{"formula": "SnSSe", "sg": "P6_3mc", "case": "neutral Sn-on-Se antisite defect, 24-atom cell, from the pure elements", "xc": "r2SCAN+D3(BJ)", "remark": "doubtful: a label or description may not fit the structure that was computed", "formation energy [eV]": 1.67}
{"formula": "PtTa2S2Se4", "case": "P substituting for Se (3-fold site) in a sheet, 12.5% P", "xc": "SOGGA", "density of states within about 0.4 eV of the Fermi level [states/eV per atom]": 0.254}